DFT results

| Compound | Symmetry | Functional | Result |
|---|---|---|---|
| ordered ZnTe0.2Se0.8 | I-4m2 | r²SCAN | stiffness coefficient c11 108 GPa; stiffness coefficient c12 28.3 GPa; stiffness coefficient c13 49.6 GPa; stiffness coefficient c33 84.5 GPa; stiffness coefficient c44 39.0 GPa; stiffness coefficient c66 18.5 GPa |
| AlCuP2S6 | R3 | r²SCAN+rVV10 and r²SCAN | stiffness coefficient c15 2.1 GPa |
| P2Se6Sn2 | Pc | r²SCAN+rVV10 and r²SCAN | stiffness coefficient c11 45.6 GPa; stiffness coefficient c12 16.5 GPa; stiffness coefficient c13 12.3 GPa; stiffness coefficient c22 35.4 GPa; stiffness coefficient c23 16.6 GPa; stiffness coefficient c33 28.7 GPa |
| MgMnSe2 | P-4m2 | r²SCAN+rVV10 and HSE06 | stiffness coefficient c11 77.9 GPa; stiffness coefficient c12 33.1 GPa; stiffness coefficient c13 46.7 GPa; stiffness coefficient c33 65.0 GPa; stiffness coefficient c44 22.5 GPa; stiffness coefficient c66 9.3 GPa |
| Cu2MgSSe3Si | Cm | r²SCAN | stiffness coefficient c44 37.1 GPa; stiffness coefficient c55 38.4 GPa; stiffness coefficient c66 17.5 GPa; stiffness coefficient c15 -0.4 GPa; stiffness coefficient c25 -0.6 GPa; stiffness coefficient c35 -0.9 GPa |
| AgGaGeSe4 | I-4 | r²SCAN+rVV10 and r²SCAN | stiffness coefficient c11 55.5 GPa; stiffness coefficient c12 24.3 GPa; stiffness coefficient c13 35.4 GPa; stiffness coefficient c33 57.4 GPa; stiffness coefficient c44 28.6 GPa; stiffness coefficient c66 25.7 GPa |
| ordered Ga0.2Al0.8Sb | Imm2 | r²SCAN+rVV10 and r²SCAN | stiffness coefficient c11 106 GPa; stiffness coefficient c12 23.1 GPa; stiffness coefficient c13 42.1 GPa; stiffness coefficient c22 106 GPa; stiffness coefficient c23 42.1 GPa; stiffness coefficient c33 87.3 GPa |
| MgSb2F12 | C2 | r²SCAN+rVV10 and r²SCAN | stiffness coefficient c44 11.0 GPa; stiffness coefficient c55 18.4 GPa; stiffness coefficient c66 23.1 GPa; stiffness coefficient c15 2.4 GPa; stiffness coefficient c25 -2.7 GPa; stiffness coefficient c35 0.9 GPa |
| CaCo2La3O8 | Cm | r²SCAN+U and HSE06 | stiffness coefficient c44 74.3 GPa; stiffness coefficient c55 75.4 GPa; stiffness coefficient c66 74.7 GPa; stiffness coefficient c15 3.0 GPa; stiffness coefficient c25 -1.2 GPa; stiffness coefficient c35 4.0 GPa |
| GeKLaS4 | P2_1 | r²SCAN+rVV10 and r²SCAN | stiffness coefficient c44 9.8 GPa; stiffness coefficient c55 15.4 GPa; stiffness coefficient c66 14.0 GPa; stiffness coefficient c15 -9.8 GPa; stiffness coefficient c25 1.0 GPa; stiffness coefficient c35 0.3 GPa |
| Ga2SeS2 | Cc | r²SCAN | stiffness coefficient c11 59.8 GPa; stiffness coefficient c12 16.9 GPa; stiffness coefficient c13 16.5 GPa; stiffness coefficient c22 54.3 GPa; stiffness coefficient c23 22.3 GPa; stiffness coefficient c33 102 GPa |
| Ba2GeTe4 | Ama2 | r²SCAN+rVV10 and r²SCAN | stiffness coefficient c11 38.5 GPa; stiffness coefficient c12 11.0 GPa; stiffness coefficient c13 22.5 GPa; stiffness coefficient c22 32.1 GPa; stiffness coefficient c23 15.2 GPa; stiffness coefficient c33 48.2 GPa |
| Be3O4Zn | I-42m | r²SCAN | stiffness coefficient c11 313 GPa; stiffness coefficient c12 151 GPa; stiffness coefficient c13 155 GPa; stiffness coefficient c33 276 GPa; stiffness coefficient c44 156 GPa; stiffness coefficient c66 155 GPa |
| FNa5O16Si4Tm4 | I-4 | r²SCAN | stiffness coefficient c11 201 GPa; stiffness coefficient c12 90.5 GPa; stiffness coefficient c13 76.7 GPa; stiffness coefficient c33 240 GPa; stiffness coefficient c44 58.0 GPa; stiffness coefficient c66 54.7 GPa |
| F4OW | I4 | r²SCAN+rVV10 and r²SCAN | stiffness coefficient c16 2.8 GPa |
| K3MoO(SH)S3 | Pmn21 | r²SCAN+rVV10 and r²SCAN | stiffness coefficient c11 39.5 GPa; stiffness coefficient c12 12.6 GPa; stiffness coefficient c13 13.5 GPa; stiffness coefficient c22 40.1 GPa; stiffness coefficient c23 12.5 GPa; stiffness coefficient c33 37.1 GPa |
| As3Ga2In | Cc | r²SCAN+rVV10 and r²SCAN | stiffness coefficient c11 130 GPa; stiffness coefficient c12 43.7 GPa; stiffness coefficient c13 34.4 GPa; stiffness coefficient c22 131 GPa; stiffness coefficient c23 34.8 GPa; stiffness coefficient c33 137 GPa |
| Cu3PS4 | Pmn2_1 | r²SCAN | stiffness coefficient c44 33.9 GPa; stiffness coefficient c55 35.5 GPa; stiffness coefficient c66 36.0 GPa |
| Ag2CdS2Se2Sn | C2 | r²SCAN+rVV10 and r²SCAN | stiffness coefficient c44 19.3 GPa; stiffness coefficient c55 11.5 GPa; stiffness coefficient c66 17.8 GPa; stiffness coefficient c15 -2.6 GPa; stiffness coefficient c25 0.3 GPa; stiffness coefficient c35 5.5 GPa |
| F7MoSr | P2_1 | r²SCAN+U and HSE06 | stiffness coefficient c11 78.3 GPa; stiffness coefficient c12 46.4 GPa; stiffness coefficient c13 43.4 GPa; stiffness coefficient c22 108 GPa; stiffness coefficient c23 37.6 GPa; stiffness coefficient c33 101 GPa |
| O4ScY | Cm | r²SCAN | stiffness coefficient c11 279 GPa; stiffness coefficient c12 145 GPa; stiffness coefficient c13 119 GPa; stiffness coefficient c22 242 GPa; stiffness coefficient c23 132 GPa; stiffness coefficient c33 244 GPa |
| Dy3NiGaS7 | P63 | r²SCAN and HSE06 | stiffness coefficient c11 118 GPa; stiffness coefficient c12 37.3 GPa; stiffness coefficient c13 48.8 GPa; stiffness coefficient c33 116 GPa; stiffness coefficient c44 41.2 GPa |
| Se2S | P21 | r²SCAN+rVV10 and r²SCAN | stiffness coefficient c11 19.7 GPa; stiffness coefficient c12 5.6 GPa; stiffness coefficient c13 10.4 GPa; stiffness coefficient c22 20.8 GPa; stiffness coefficient c23 11.3 GPa; stiffness coefficient c33 93.7 GPa |
| BaFeO6Te | P312 | r²SCAN+U and HSE06 | stiffness coefficient c11 185 GPa; stiffness coefficient c12 89.9 GPa; stiffness coefficient c13 51.2 GPa; stiffness coefficient c33 114 GPa; stiffness coefficient c44 30.9 GPa; stiffness coefficient c15 -20.1 GPa |